compound & case & functional & remark & (0/-2) charge transition level above the a-La$_{2}$O$_{3}$ VBM [eV] \\
\hline
oxygen vacancy near the a-La$_{2}$O$_{3}$/a-SiO$_{2}$ interface & 3.3 Å deep in the a-SiO$_{2}$ layer measured from interface 1, bonded to 2 Si & TASK & one site in one model; not converged with the cell's size; the same calculation in HSE06 missed its lab check & 3.36 \\